## TaCo₄Ga₃ (I4/mmm, tetragonal)
r2SCAN meta-GGA results
density of states within about 0.2 eV of the Fermi level: 0.288 states/eV per atom
spin polarisation near the Fermi level: 12.71 %
largest spin moment on one atom: 0.826 μB